the intermediate in the aqueous oxidation of the Si-H bond of Si(SiH3)3-H (a cluster model of silicon) by HO2⁻ (2 further explicit waters, etchant at 1 mol/L, multistep oxidation; at this point: adduct) was studied in B3LYP-D4/C-PCM, where its Si-H distance (bond to the leaving group) equals 1.600 Å, its Si-O distance (new bond) equals 1.897 Å and its angle between the new bond and the bond to the leaving group equals 174 degrees.
the transition state in the aqueous oxidation of the Si-H bond of SiH(SiH3)2-H (a cluster model of silicon) by H2O2 with HF (3 further explicit waters, etchant at 1 mol/L, its parts already together, one-step oxidation; at this point: Si-O forms, H-O forms, Si-H breaks, O-O breaks and 4 H transfers) was studied in B3LYP-D4/C-PCM, where its Si-H distance (bond to the leaving group) equals 1.547 Å, its magnitude of the imaginary frequency equals 549 cm-1, its Si-O distance (forming bond) equals 1.879 Å and its angle between the forming bond and the bond to the leaving group equals 63 degrees.
the second intermediate in the aqueous cleavage of the Si-H bond of SiF3-H by water (helped by NH3) (3 further explicit waters, etchant at 1 mol/L, associative path; at this point: adduct) was studied in B3LYP-D4/C-PCM, where its Si-H distance (bond to the leaving group) equals 1.493 Å.
the second transition state in the aqueous cleavage of the Si-H bond of SiH(GeH3)(OH)-H (a cluster model of SiGe) by OH⁻ (3 further explicit waters, etchant at 1 mol/L, associative path; at this point: Si-H breaks) was studied in B3LYP-D4/C-PCM, where its Si-H distance (bond to the leaving group) equals 2.265 Å and its magnitude of the imaginary frequency equals 221 cm-1.
Within B3LYP-D4/C-PCM, the first intermediate in the aqueous oxidation of the Si-H bond of Si(CH3)3-H (a cluster model of hydrogen-rich SiC or SiCO) by HO2⁻ (3 further explicit waters, etchant at 1 mol/L, multistep oxidation; at this point: adduct) is found to have a Si-H distance (bond to the leaving group) of 1.666 Å, a Si-O distance (new bond) of 1.911 Å and an angle between the new bond and the bond to the leaving group of 173 degrees.
the transition state in the aqueous cleavage of the Si-H bond of SiH(CH3)2-H (a cluster model of hydrogen-rich SiC or SiCO) by HF (3 further explicit waters, etchant at 1 mol/L, direct path with no adduct; at this point: Si-F forms, Si-H breaks and 4 H transfers) was studied in B3LYP-D4/C-PCM, where its Si-H distance (bond to the leaving group) equals 1.633 Å, its magnitude of the imaginary frequency equals 454 cm-1, its Si-F distance (forming bond) equals 1.888 Å and its angle between the forming bond and the bond to the leaving group equals 171 degrees.
Within ωB97X-D3(BJ), the transition state of the gas-phase protolysis SiH(N(CH3)2)3 + HBr → SiBr(N(CH3)2)3 + H2 (singlet path) is found to have a Si-H distance (breaking bond) of 1.97 Å, a Si-H Mayer bond order (breaking bond) of 0.25, a H-Br distance (breaking bond) of 2.08 Å, a H-Br Mayer bond order (breaking bond) of 0.15, a Si-Br distance (forming bond) of 3.08 Å and a Si-Br Mayer bond order (forming bond) of 0.41.